Simulation summary

At the r²SCAN+rVV10 level, Ga₂AuLiTe₄ (space group I4̄, #82) shows a theoretical density of 6.04 g/cm3, an E_compound − E_competing phases of 24 meV per atom and an E_coh per atom of 3.16 eV/atom.
According to r2SCAN meta-GGA, Mo₄Y₂O₁₅ (space group P2₁/c, #14) has a theoretical density of 3.98 g/cm3, an E_compound − E_competing phases of -3 meV per atom and an E_coh per atom of 6.10 eV/atom.
At the r2SCAN meta-GGA level, Li2CuSb (space group P63/mmc) shows a theoretical density of 4.58 g/cm3, an E_compound − E_competing phases of 27 meV per atom, an E_coh per atom of 2.88 eV/atom and a DOS at EF of 0.08 per eV per atom.
At the r²SCAN+U level, NiY₂GeO₆ (space group P2₁/c, #14) shows a theoretical density of 6.15 g/cm3 and an E_compound − E_competing phases of 0 meV per atom.
At the r2SCAN meta-GGA level, PbP₂N₄ (space group Ama2, #40) shows a theoretical density of 6.20 g/cm3 and an E_coh per atom of 4.53 eV/atom.
According to r2SCAN meta-GGA, Be₃Si₂O₇ (space group P2₁, #4) has a theoretical density of 2.99 g/cm3, an E_compound − E_competing phases of 79 meV per atom and an E_coh per atom of 6.32 eV/atom.
According to r²SCAN+rVV10, HfRaTe₃ (space group Pnma, #62) has a theoretical density of 7.46 g/cm3, an E_compound − E_competing phases of 38 meV per atom and an E_coh per atom of 4.52 eV/atom.
According to r2SCAN meta-GGA, Al₂MgS₄ (space group Fd3̄m, #227) has a theoretical density of 2.60 g/cm3, an E_compound − E_competing phases of 19 meV per atom and an E_coh per atom of 4.34 eV/atom.
At the r²SCAN+U level, LTO CuLa₂O₄ shows a theoretical density of 7.03 g/cm3 and an E_compound − E_competing phases of 22 meV per atom. Experiment gives it a density of 7.03 g/cm³ (single crystal, annealed in N2).
At the DFT (PBEsol) level, Sc2Ti2PN3 (space group P63/mmc) shows a theoretical density of 4.69 g/cm3, an E_compound − E_competing phases of 74 meV per atom and a DOS at EF of 0.43 per eV per atom.
According to r2SCAN meta-GGA, CsTe₂O₆ (space group R3̄m, #166) has a theoretical density of 5.69 g/cm3, an E_compound − E_competing phases of -99 meV per atom and an E_coh per atom of 3.77 eV/atom.
At the r²SCAN+rVV10 level, CdGa2SnP4 (space group I-42m) shows a theoretical density of 4.56 g/cm3, an E_compound − E_competing phases of 28 meV per atom and an E_coh per atom of 3.44 eV/atom.
At the r²SCAN+U level, CrMg₃Li₆Ge₂O₁₂ (space group P1, #1) shows a theoretical density of 3.21 g/cm3 and an E_compound − E_competing phases of 26 meV per atom.
At the r²SCAN+U level, TaFePb₂O₆ (space group I4mm, #107) shows a theoretical density of 9.32 g/cm3.
According to r²SCAN+U, CrAl₇Be₄O₁₆ (space group Pm, #6) has a theoretical density of 3.83 g/cm3 and an E_compound − E_competing phases of 1 meV per atom.
According to r²SCAN+rVV10, GeS₂ (space group P4̄m2, #115) has a theoretical density of 3.36 g/cm3 and an E_coh per atom of 3.77 eV/atom. When GeS2 (phase not stated) is measured, the density is 2.94 g/cm³ (287 K) and the cohesive energy is 3.63 eV per atom (heats of formation).
At the r²SCAN+rVV10 level, Sn₂HfCa₃N₆ (space group P3̄m1, #164) shows a theoretical density of 6.64 g/cm3, an E_compound − E_competing phases of 0 meV per atom and an E_coh per atom of 5.18 eV/atom.
According to r²SCAN+rVV10, Ir₄RhLi₅ (space group P6̄m2, #187) has a theoretical density of 11.48 g/cm3, an E_compound − E_competing phases of 34 meV per atom, an E_coh per atom of 4.62 eV/atom and a DOS at EF of 0.55 per eV per atom.
At the r²SCAN+rVV10 level, Hf₂Pb₃O₉F₂ (space group C2/c, #15) shows a theoretical density of 8.91 g/cm3, an E_compound − E_competing phases of 68 meV per atom and an E_coh per atom of 5.40 eV/atom.
According to r²SCAN+D4, AuLiSe (space group P4/nmm, #129) has a theoretical density of 8.24 g/cm3, an E_compound − E_competing phases of 265 meV per atom and a DOS at EF of 0.00 per eV per atom.
At the r2SCAN meta-GGA level, Rb3KPt3Si12P8 (space group Pm-3n) shows a theoretical density of 4.54 g/cm3, an E_compound − E_competing phases of 201 meV per atom and an E_coh per atom of 4.10 eV/atom.
According to r²SCAN+rVV10, Hf₇PtBa₄Ra₄O₂₄ (space group P4̄3m, #215) has a theoretical density of 9.42 g/cm3, an E_compound − E_competing phases of 6 meV per atom and an E_coh per atom of 6.86 eV/atom.
According to r²SCAN+rVV10, SnGeSeS (space group Pmc21) has a theoretical density of 5.23 g/cm3, an E_compound − E_competing phases of 15 meV per atom and an E_coh per atom of 3.70 eV/atom.
According to r²SCAN+U, TiMnPbBaO₆ (space group R3m, #160) has a theoretical density of 7.44 g/cm3 and an E_compound − E_competing phases of 65 meV per atom.
At the r2SCAN meta-GGA level, MgSb₂Se₂S₂ (space group C2/m, #12) shows a theoretical density of 4.13 g/cm3, an E_compound − E_competing phases of 6 meV per atom and an E_coh per atom of 3.22 eV/atom.
According to r2SCAN meta-GGA, CuZn2Au3Si2Te8 (space group P-4) has a theoretical density of 6.76 g/cm3, an E_compound − E_competing phases of 62 meV per atom and an E_coh per atom of 2.96 eV/atom.
According to DFT (PBEsol), V₂MgCN₂ (space group P6₃/mmc, #194) has a theoretical density of 5.11 g/cm3, an E_compound − E_competing phases of 113 meV per atom and a DOS at EF of 0.31 per eV per atom.
According to r²SCAN+rVV10, BiMg₂KSe (space group P2₁/c, #14) has a theoretical density of 4.12 g/cm3, an E_compound − E_competing phases of 35 meV per atom and an E_coh per atom of 2.89 eV/atom.
According to r2SCAN meta-GGA, Ag₅Li₃Si₄P₈ (space group I4̄c2, #120) has a theoretical density of 4.14 g/cm3, an E_compound − E_competing phases of 49 meV per atom and an E_coh per atom of 3.50 eV/atom.
According to r2SCAN meta-GGA, MnWB₂ (space group Amm2, #38) has a theoretical density of 11.30 g/cm3, an E_compound − E_competing phases of -11 meV per atom, an E_coh per atom of 6.33 eV/atom and a DOS at EF of 0.20 per eV per atom.
According to r²SCAN+rVV10, AlTlO₂ (space group Ima2, #46) has a theoretical density of 7.41 g/cm3, an E_compound − E_competing phases of 2 meV per atom and an E_coh per atom of 5.30 eV/atom.
At the r2SCAN meta-GGA level, Os₂CoAs₄P₂ (space group P1̄, #2) shows a theoretical density of 9.41 g/cm3, an E_compound − E_competing phases of 33 meV per atom and an E_coh per atom of 4.72 eV/atom.